Simulation summary

Q: What does r2SCAN give for the (110) surface of TiRuRhAl (space group F-43m) (6.4 Å film)?
A: The surface formation energy is 2.6 J m-2.

Q: What does r2SCAN give for the (110) surface of Sn5Te6 (space group C2/m) (12.4 Å film)?
A: The surface formation energy is 0.2 J m-2.

Q: What does r2SCAN+SOC give for a (110) slab of TaAuAg (space group No. 129) (8.1 Å thick) (remark: doubtful: it includes the strain energy of another functional's geometry)?
A: The surface formation energy is 1.8 J m-2.

Q: What does PBEsol give for a (11-20) slab of BaCa2Zn2Ga2 (space group No. 166) (6.8 Å thick)?
A: The surface formation energy is 0.8 J m-2.

Q: What does r2SCAN+SOC give for a (010) slab of Zr5C4N (space group No. 71) (7.0 Å thick) (remark: doubtful: it includes the strain energy of another functional's geometry)?
A: The surface formation energy is 1.7 J m-2.

Task: estimate the r2SCAN+SOC result for a (10-10) slab of Zr6CN2 (space group No. 162) (4.9 Å thick) (remark: doubtful: it includes the strain energy of another functional's geometry).
Answer: surface formation energy 2.0 J m-2

Task: estimate the r2SCAN+rVV10 result for the (010) surface of LaCoC2 (space group Amm2) (11.3 Å film).
Answer: surface formation energy 2.0 J m-2

Q: What does PBEsol give for a (10-10) slab of AuRhO2 (space group No. 194) (5.3 Å thick)?
A: The surface formation energy is 1.1 J m-2.

Q: What does PET-OMat-S+D3(BJ) (machine-learned potential) give for a (100) slab of GaAl4As2Sb3 (space group No. 119) (6.3 Å thick)?
A: The surface formation energy is 0.8 J m-2.

Q: What does PBEsol give for a (100) slab of CaLa2Ru (space group No. 12) (6.3 Å thick)?
A: The surface formation energy is 0.5 J m-2.

Task: estimate the MACE-MPA-0 (machine-learned potential) result for a (11-20) slab of Ba2MgSn6 (space group No. 164) (13.9 Å thick).
Answer: surface formation energy 0.4 J m-2

Q: What does PET-OMAD-S (machine-learned potential) give for a (110) slab of ordered TaW0.8Mo0.2 (space group No. 123) (9.1 Å thick)?
A: The surface formation energy is 3.1 J m-2.

Q: What does LDA give for the (001) surface of SrCaInN (space group Cmcm) (4.9 Å film) (remark: doubtful: it includes the strain energy of another functional's geometry)?
A: The surface formation energy is 0.8 J m-2.

Task: estimate the r2SCAN+D3(BJ)-ATM result for the (101) surface of La2Zr2O5Te2 (space group I4/mmm) (8.1 Å film).
Answer: surface formation energy 0.9 J m-2

Task: estimate the MEAM (force field) result for a (10-11) slab of Mn2Fe2Co (space group No. 166) (8.4 Å thick).
Answer: surface formation energy 2.0 J m-2

Q: What does HSE06 give for a (010) slab of RuSb (space group No. 62) (5.7 Å thick) (remark: doubtful: it includes the strain energy of another functional's geometry)?
A: The surface formation energy is 1.8 J m-2.

Task: estimate the LDA result for a (010) slab of MnCoGe (space group No. 62) (3.7 Å thick) (remark: doubtful: it includes the strain energy of another functional's geometry).
Answer: surface formation energy 2.3 J m-2

Q: What does PBEsol give for a (10-10) slab of BaY2S3 (space group No. 164) (13.8 Å thick)?
A: The surface formation energy is 1.3 J m-2.

Q: What does LDA give for a (11-20) slab of CaAlAsO (space group No. 186) (7.8 Å thick) (remark: doubtful: it includes the strain energy of another functional's geometry)?
A: The surface formation energy is 1.0 J m-2.

Q: What does MACE-MPA-0 (machine-learned potential) give for a (11-20) slab of LuBiO2 (space group No. 166) (3.4 Å thick)?
A: The surface formation energy is 1.0 J m-2.

Q: What does r2SCAN give for a (001) slab of cementite-type Cr3C (4.5 Å thick)?
A: The surface formation energy is 3.0 J m-2.

Q: What does HSE06 give for a (010) slab of Hg3Zn2SeTe4 (space group No. 44) (6.6 Å thick)?
A: The surface formation energy is 0.2 J m-2.

Task: estimate the HISS result for a (010) slab of Ta2SnO6 (space group No. 12) (7.7 Å thick) (remark: doubtful: it includes the strain energy of another functional's geometry).
Answer: surface formation energy 0.6 J m-2

Task: estimate the HSEsol result for a (001) slab of Co2PtNi2 (space group No. 12) (8.1 Å thick) (remark: doubtful: it includes the strain energy of another functional's geometry).
Answer: surface formation energy 2.0 J m-2